First-principles data

compound, system, method, result
the second transition state in the aqueous cleavage of the Y-O bond of Y(OH)F(H2O)-OY(OH)2(H2O) (a cluster model of Y2O3) by H2O2 (keeping its O-O bond), "3 further explicit waters, etchant at 1 mol/L, a path on which the metal first binds the new group; at this point: Y-O breaks", ωB97M-V/SMD//B3LYP-D4, Y-O Wiberg bond order (bond to the leaving group) 0.07; intrinsic atomic orbital charge on the central Y 1.49 e; intrinsic atomic orbital charge on the leaving O -0.88 e
third intermediate in the aqueous cleavage of the Y-O bond of Y(OH)2(H2O)-OY(OH)2(H2O) (a cluster model of Y2O3) by H3PO4, "3 further explicit waters, etchant at 1 mol/L, a path on which the metal first binds the new group; at this point: with the bond whole and a new group other than water on the metal", ωB97M-V/SMD//B3LYP-D4, Y-O Wiberg bond order (bond to the leaving group) 0.46; intrinsic atomic orbital charge on the central Y 1.45 e; intrinsic atomic orbital charge on the leaving O -0.82 e
second intermediate of Y-O bond breaking in the aqueous etching of Y2O3 by HF (modeled with the YF2(H2O)-OY(OH)2(H2O) cluster), "3 further explicit waters, etchant at 1 mol/L, a path on which the metal first binds the new group; at this point: with the bond whole and a new group other than water on the metal", ωB97M-V/SMD//B3LYP-D4, Y-O Wiberg bond order (bond to the leaving group) 0.22; intrinsic atomic orbital charge on the central Y 1.53 e; intrinsic atomic orbital charge on the leaving O -0.68 e
second transition state for cleavage of the Y–O bond in the Y2O3 cluster model YF2(H2O)-OY(OH)2(H2O) by HF2⁻ in water, "3 further explicit waters, etchant at 1 mol/L, a path on which the metal first binds the new group; at this point: Y-F forms", ωB97M-V/SMD//B3LYP-D4, Y-O Wiberg bond order (bond to the leaving group) 0.44; intrinsic atomic orbital charge on the central Y 1.50 e; intrinsic atomic orbital charge on the leaving O -0.85 e; Y-F Wiberg bond order (forming bond) 0.08
the third transition state in the aqueous cleavage of the Y-O bond of Y(OH)2(H2O)-OY(OH)2(H2O) (a cluster model of Y2O3) by HF with H3O⁺, "3 further explicit waters, etchant at 1 mol/L, its parts already together, a path on which the metal first binds the new group; at this point: Y-O breaks", ωB97M-V/SMD//B3LYP-D4, Y-O Wiberg bond order (bond to the leaving group) 0.13; intrinsic atomic orbital charge on the central Y 1.58 e; intrinsic atomic orbital charge on the leaving O -0.69 e